DFT results

compound; space group; theory; result
YAgTe2; P-3m1; r²SCAN; "minimum optical phonon frequency ω_min at the Γ point (imaginary modes negative) 45.12 cm-1; ε∞ (isotropic average) 10.95; isotropically averaged refractive index n(λ → ∞) 3.309"
tetragonal TbRu2B2; I4/mmm; HSE06; minimum optical phonon frequency ω_min at the Γ point (imaginary modes negative) 91.47 cm-1
Sc2CS; R3m; SevenNet-0 (machine-learned potential); minimum optical phonon frequency ω_min at the Γ point (imaginary modes negative) 179.0 cm-1
GaAlIn2PAs3; Pmm2; PET-OMAD-S (machine-learned potential); minimum optical phonon frequency ω_min at the Γ point (imaginary modes negative) 50.26 cm-1
cubic Mg2LaAg; F-43m; HSE06; minimum optical phonon frequency ω_min at the Γ point (imaginary modes negative) 88.59 cm-1
Ta2NbWRu2; Cmmm; r²SCAN; minimum optical phonon frequency ω_min at the Γ point (imaginary modes negative) 100.5 cm-1
monoclinic PtNiTe4; P2/m; r2SCAN+D3(BJ); minimum optical phonon frequency ω_min at the Γ point (imaginary modes negative) 73.84 cm-1
rhombohedral Ga4AlN2As3; R3m; PET-OMat-S (machine-learned potential); minimum optical phonon frequency ω_min at the Γ point (imaginary modes negative) 43.54 cm-1